Computed values

EuH2P2O7 (C2/c) | HSE06 | computed least direct gap 2.97 eV
C8H10O4 (P-1) | HSE06 | computed least direct gap 3.41 eV | computed band gap with spin-orbit coupling 3.41 eV
CsTi2Cl7 (P2/c) | HSE06 | computed least direct gap 2.87 eV
Na2CaUO4 (P2/m) | HSE06 | computed least direct gap 2.65 eV